Calculated properties

RPA, on RPBE's structures predicts that the (100) surface of rock-salt TiN (space group Fm-3m) (sites: 1) has a CO adsorption energy (RPA) of -0.41 eV.